Calculated properties

Crystal	Symmetry	System	Method	Average volume per atom [Å3/atom]
Hf2Sn3S4Se6	P3m1	+0.75% biaxial strain in the (0001) plane	r2SCAN+D3(BJ)	24.8